First-principles data

## gaseous GaBr3(CO)⁺, doublet, cation of: tribromo(carbonyl)gallium
ωB97X-D3(BJ) results
highest Br Hirshfeld spin population: 0.50
sum of Hirshfeld spin populations on C and O of the carbonyl ligand: 0.00